- SiC (silicon carbide) (No. 216), P_C at the C core of the 90° Shockley partial dislocation, Burgers vector 1/6⟨112⟩, line along ⟨110⟩, glide plane (111), core structure: glide set, with the double-period reconstruction, one defect per 12.3 Å of line: r2SCAN meta-GGA distance between phosphorus and its closest atom in the bulk, charge +1 2.15 angstrom, Löwdin partial charge of P in the bulk for the +1 charge state -0.09 e